{"formula": "aqueous [Sn(C6H6O7)(OH)2(H2O)2]", "case": "octahedral, singlet, ligand bound by 1 alcohol O and 1 carboxyl O, protonated at carboxyl O ×2; ligand, in any protonation state: citrate", "xc": "B3LYP-D4/C-PCM with 12 explicit outer waters", "mean bond length from Sn to the ligand's alcohol O [Å]": 2.063, "dav(Sn–O_carboxyl) [Å]": 2.118, "average Sn–OH bond length [Å]": 2.024, "mean bond length ⟨Sn–Ow⟩ [Å]": 2.149, "H-bond count with outer waters (solute as donor)": 6, "no. of H-bonds accepted from outer H₂O": 5}